DFT results

low-density non-crystalline InGaZnO4 (mass density 5.24 g/cm³), O atom (neighbours Ga at 1.83 Å (which has 4 O), In at 2.08 Å (5 O), Zn at 2.18 Å (4 O), In at 2.36 Å (6 O)), pristine structure from quench run 3, 1 eV line broadening, absolute energy scale set by the measured peak of ZnO / r²SCAN with half a core hole (remark: such values missed their lab check; a learned potential made the glass) / onset of the O K-edge absorption (where the cross-section reaches 0.25 Mb): 531.83 eV / centroid of the O K-edge absorption (over 528 to 548 eV): 538.89 eV / peak energy of the O K-edge absorption (1st of 3 peaks): 534.8 eV / peak energy of the O K-edge absorption (2nd of 3 peaks): 538.6 eV / peak energy of the O K-edge absorption (3rd of 3 peaks): 544.3 eV
amorphous In-Ga-Zn-O (In:Ga:Zn = 5:1:3), O atom (neighbours Zn at 1.96 Å (which has 4 O), In at 2.17 Å (6 O), In at 2.26 Å (6 O), In at 2.28 Å (6 O)), pristine structure from quench run 1, 1 eV line broadening, absolute energy scale set by the measured peak of ZnO / LAK with a full core hole on r²SCAN geometries (remark: such values missed their lab check; a learned potential made the glass) / onset of the O K-edge absorption (where the cross-section reaches 0.25 Mb): 531.76 eV / centroid of the O K-edge absorption (over 528 to 548 eV): 538.12 eV / peak energy of the O K-edge absorption (1st of 3 peaks): 533.6 eV / peak energy of the O K-edge absorption (2nd of 3 peaks): 538.7 eV / peak energy of the O K-edge absorption (3rd of 3 peaks): 542.6 eV